Zn$_2$GeO$_4$ [#74] / HISS / theoretical smallest direct gap: 4.594 eV; vs measured: Zn2GeO4 (R-3): band gap 4.68 eV
Ca4AsPO [I4mm] / AM05 / volume: 22 Å³/atom
PtHfSSe$_3$ [#156], +4.5% biaxial strain in the (0001) plane / rVV10 / energy relative to the unstrained cell: 40.32 meV/atom / mean in-plane stress, positive in tension: 5.824 GPa
Mo2PtS6 [C2/m], on the lattice of Sn2PtS6 / HSE06 / theoretical band gap: 0.0 eV
SnGe$_5$ [#156] / MS-B86bl / density of states within about 0.2 eV of the Fermi level: 0.044 states/eV per atom
PtSnS$_3$Te [#156] / HSE06+D3(BJ) / lowest optical phonon at the zone centre (negative if imaginary): 38.58 cm⁻¹
Hg2Mg2Se3Te [P-4m2], +1.6% biaxial strain in the (100) plane, other dimensions held / PBEsol / energy relative to the unstrained cell: 4.504 meV/atom / mean in-plane stress, positive in tension: 1.542 GPa
SnZrScN [#164] / r2SCAN / density of states within about 0.2 eV of the Fermi level: 0.329 states/eV per atom
SnPb2SiO8 [Immm] / LDA / volume: 12 Å³/atom
ZnNiLa$_2$ [#38], at 3 GPa / PBEsol / density of states within about 0.2 eV of the Fermi level: 1.050 states/eV per atom / mean Fermi velocity: 2.533 10⁵ m/s
AlCo$_2$FeC [#123], -1% biaxial strain in the (100) plane / r2SCAN / lattice constant c: 3.687 Å / density: 6.808 g/cm³ / mean distance to the nearest neighbour: 2.012 Å / shortest distance from Co to its first shell of neighbours: 1.861 Å / longest distance from Co to its first shell of neighbours: 1.890 Å / strain normal to the (100) plane: 0.559 %
InScY$_2$N$_4$ [#123], -1.5% biaxial strain in the (001) plane / HSE06 / theoretical smallest direct gap: 1.040 eV / energy relative to the unstrained cell: 7.470 meV/atom / mean in-plane stress, positive in tension: -6.186 GPa
Ni$_2$CoPtGe$_2$ [#99] / r2SCAN / volume: 13 Å³/atom
HfPdGa [P-6m2] / PBEsol / bulk modulus: 148 GPa
Mg2Cd5S7 [R3m] / MACE-MPA-0 (machine-learned potential) (remark: without LO-TO splitting) / highest zone-center phonon frequency: 345 cm-1
Lu$_2$La$_4$O$_9$ [#164] / MACE-MPA-0 (machine-learned potential) / elastic constant C11: 178.4 GPa / elastic constant C12: 142.7 GPa / elastic constant C13: 79.59 GPa / elastic constant C33: 143.8 GPa / elastic constant C44: 57.09 GPa
ZnCuHf [#187] / LDA / formation energy: -0.2 eV/atom
In$_2$MgGeN$_4$ [#82] / PET-MAD-S 1.6 (machine-learned potential) / formation energy: -0.4 eV/atom
Al$_2$CuAgO$_4$ [#187], +1% biaxial strain in the (0001) plane / r2SCAN / lowest optical phonon at the zone centre (negative if imaginary): 61.25 cm⁻¹ / mean lattice thermal conductivity at 300 K: 34.95 W/(m K) / lattice thermal conductivity across the c axis at 300 K: 37.66 W/(m K) / lattice thermal conductivity along the c axis at 300 K: 29.55 W/(m K) / mean lattice thermal conductivity at 300 K with a single isotope of each element: 35.33 W/(m K)
PtRu$_3$Gd$_2$ [#166] / PBEsol / formation energy: -0.5 eV/atom
Pt$_5$Ba [#191] / HSE12s / theoretical band gap: 0.0 eV
Ir$_3$NaB [#191] / r2SCAN+SOC / formation energy: 0.0 eV/atom
PtNiCuAl3 [P4mm] / MACE-MPA-0 (machine-learned potential) / volume: 13 Å³/atom
SrZrN2 [R-3m], +3.6% biaxial strain in the (0001) plane / PBEsol / energy relative to the unstrained cell: 39.66 meV/atom / mean in-plane stress, positive in tension: 11.79 GPa
Ni$_2$SrF$_6$ [#162] / PET-OMat-S (machine-learned potential) / bulk modulus: 71 GPa
Ta2Co [I4/mcm], -3% biaxial strain in the (001) plane, other dimensions held / r2SCAN (remark: without LO-TO splitting) / highest zone-center phonon frequency: 347 cm-1
RuIr3 [Pmmm] / LDA / volume: 14 Å³/atom
ordered Zr$_{0.25}$Ti$_{0.75}$S$_2$ [#166], at 3 GPa / HSE06 / volume: 20 Å³/atom
MoHfN$_2$ [#59] / AM05 / density of states within about 0.2 eV of the Fermi level: 0.523 states/eV per atom
Ti2Ru3Bi2 [R3m] / r2SCAN / mean electron effective mass: 0.79 m_e
CdRb$_2$F$_2$I$_2$ [#139] / BEEF-vdW / elastic Debye temperature: 142.7 K
AlCo$_2$Ge$_2$ [#164], +1% biaxial strain in the (0001) plane / r2SCAN / strain normal to the (0001) plane: -0.543 %